DFT results

formula  symmetry  functional  enthalpy of formation [eV per atom]
Ti2Nb3Mo2  C2/m  DFT (r2SCAN)  -0.04
Ba2UCd2As4  C2/m  r2SCAN+rVV10  -1.01
ZrNb2Ru3  P4/mmm  DFT (r2SCAN)  -0.37
CuNiSb  F-43m  DFT (r2SCAN)  -0.10
Li5V2N5  C2/m  DFT (r2SCAN)  -0.95
K2Ce2SnSe6  C2/m  r2SCAN+rVV10  -1.52
AlCr8V3  P3m1  DFT (r2SCAN)  0.20
CdCaI4  C2/m  r2SCAN+rVV10  -1.27
InNb4S8  P63/mmc  DFT (r2SCAN)  -1.21
V4Ag3O12  P1  DFT (r2SCAN)  -1.89
Ru2AlB2  I4/mmm  DFT (r2SCAN)  -0.41
SnPtLa  P-62m  DFT (r2SCAN)  -1.16